{"compound": "amorphous Si65La18Ti11Zr6 oxide", "method": "r2SCAN with HSE06's shift", "remark": "a learned potential made the glass", "theoretical Tauc gap energy E_T [eV]": 4.62, "RI at 633 nm": 1.706}
{"compound": "As5Sb35Te12Se48 glass (at.%)", "method": "r2SCAN with HSE06's shift", "remark": "a learned potential made the glass; this method failed a lab check: Tauc gap, between like materials", "theoretical Tauc gap energy E_T [eV]": 1.14}
{"compound": "Si0.77B0.23O0.809N0.717 glass", "method": "r2SCAN with HSE06's shift", "remark": "a learned potential made the glass", "theoretical Tauc gap energy E_T [eV]": 5.15, "RI at 633 nm": 1.707}
{"compound": "Si0.7Al0.3O0.569N0.854 glass", "method": "r2SCAN with HSE06's shift", "remark": "a learned potential made the glass", "theoretical Tauc gap energy E_T [eV]": 4.87, "RI at 633 nm": 1.857}
{"compound": "(ZrO2)0.71(Bi2O3)0.29 glass", "method": "r2SCAN with HSE06's shift", "remark": "a learned potential made the glass", "theoretical Tauc gap energy E_T [eV]": 3.62, "RI at 633 nm": 2.320}
{"compound": "amorphous Si54Mg40B6 oxide", "method": "r2SCAN with HSE06's shift", "remark": "a learned potential made the glass", "theoretical Tauc gap energy E_T [eV]": 6.03, "RI at 633 nm": 1.552}
{"compound": "(SiO2)0.895(P2O5)0.105 glass", "method": "r2SCAN with HSE06's shift", "remark": "a learned potential made the glass", "theoretical Tauc gap energy E_T [eV]": 7.91, "RI at 633 nm": 1.481}
{"compound": "Si0.86Al0.14O0.189N1.161 glass", "method": "r2SCAN with HSE06's shift", "remark": "a learned potential made the glass", "theoretical Tauc gap energy E_T [eV]": 4.75, "RI at 633 nm": 1.973}
{"compound": "(Al2O3)0.417(Y2O3)0.25(SiO2)0.333 glass", "method": "r2SCAN with HSE06's shift", "remark": "a learned potential made the glass", "theoretical Tauc gap energy E_T [eV]": 6.12, "RI at 633 nm": 1.725}
{"compound": "amorphous Ge36Se34Te30", "method": "r2SCAN with HSE06's shift", "remark": "a learned potential made the glass; this method failed a lab check: Tauc gap, between like materials", "theoretical Tauc gap energy E_T [eV]": 0.835}
{"compound": "(SiO2)0.701(K2O)0.195(Na2O)0.104 glass", "method": "r2SCAN with HSE06's shift", "remark": "a learned potential made the glass", "theoretical Tauc gap energy E_T [eV]": 5.46, "RI at 633 nm": 1.490}
{"compound": "Al2O3-SrO-K2O glass (34.7 mol% SrO and 13.2 mol% K2O, balance Al2O3)", "method": "r2SCAN with HSE06's shift", "remark": "a learned potential made the glass", "theoretical Tauc gap energy E_T [eV]": 5.01, "RI at 633 nm": 1.633}
{"compound": "Ge23Sb29Te9Se39 glass (at.%)", "method": "r2SCAN with HSE06's shift", "remark": "a learned potential made the glass; this method failed a lab check: Tauc gap, between like materials", "theoretical Tauc gap energy E_T [eV]": 0.681}
{"compound": "Si0.83B0.17O0.539N0.917 glass", "method": "r2SCAN with HSE06's shift", "remark": "a learned potential made the glass", "theoretical Tauc gap energy E_T [eV]": 4.93, "RI at 633 nm": 1.838}
{"compound": "(B2O3)0.418(SiO2)0.582 glass", "method": "r2SCAN with HSE06's shift", "remark": "a learned potential made the glass", "theoretical Tauc gap energy E_T [eV]": 7.88, "RI at 633 nm": 1.459}
{"compound": "amorphous Al50Si28Y22 oxynitride with 30% N", "method": "r2SCAN with HSE06's shift", "remark": "a learned potential made the glass", "theoretical Tauc gap energy E_T [eV]": 4.92, "RI at 633 nm": 1.862}
{"compound": "Ga25Ge40Te5Se30 glass (at.%)", "method": "r2SCAN with HSE06's shift", "remark": "a learned potential made the glass; this method failed a lab check: Tauc gap, between like materials", "theoretical Tauc gap energy E_T [eV]": 0.940}
{"compound": "(TiO2)0.497(GeO2)0.347(Al2O3)0.156 glass", "method": "r2SCAN with HSE06's shift", "remark": "a learned potential made the glass", "theoretical Tauc gap energy E_T [eV]": 4.34, "RI at 633 nm": 1.960}
{"compound": "amorphous Si51B25Al24 oxide", "method": "r2SCAN with HSE06's shift", "remark": "a learned potential made the glass", "theoretical Tauc gap energy E_T [eV]": 7.00, "RI at 633 nm": 1.503}
{"compound": "(SiO2)0.765(Y2O3)0.136(B2O3)0.099 glass", "method": "r2SCAN with HSE06's shift", "remark": "a learned potential made the glass", "theoretical Tauc gap energy E_T [eV]": 6.65, "RI at 633 nm": 1.599}
{"compound": "amorphous Sb50Se27S23", "method": "r2SCAN with HSE06's shift", "remark": "a learned potential made the glass; this method failed a lab check: Tauc gap, between like materials", "theoretical Tauc gap energy E_T [eV]": 0.991}
{"compound": "amorphous As50Sb7Te43", "method": "r2SCAN with HSE06's shift", "remark": "a learned potential made the glass; this method failed a lab check: Tauc gap, between like materials", "theoretical Tauc gap energy E_T [eV]": 0.547}
{"compound": "Ge50Si20S30 glass (at.%)", "method": "r2SCAN with HSE06's shift", "remark": "a learned potential made the glass; this method failed a lab check: Tauc gap, between like materials", "theoretical Tauc gap energy E_T [eV]": 0.884}
{"compound": "Ge50Si11Sb9S30 glass (at.%)", "method": "r2SCAN with HSE06's shift", "remark": "a learned potential made the glass; this method failed a lab check: Tauc gap, between like materials", "theoretical Tauc gap energy E_T [eV]": 0.748}